When a Rh-for-Ge substitution (site 2 of 2) in B35 iron germanide (1 in 18) is calculated with DFT (PBEsol), the unit-cell edge length a is 4.879 Å, the cell length c is 4.029 Å, the average of the 6 shortest interatomic distances from the doping site is 2.540 Å and the volumetric strain based on volume per atom is 0.571 %.
When a Ge-for-Al substitution (site 4 of 4) in indium gallium aluminum phosphide (In2GaAl4P7) [Cm, no. 8] (1 in 8) is calculated with DFT-LDA, the computed maximum gap around the Fermi energy is 1.090 eV and the computed E_gap (HOMO-LUMO) is 0.000 eV.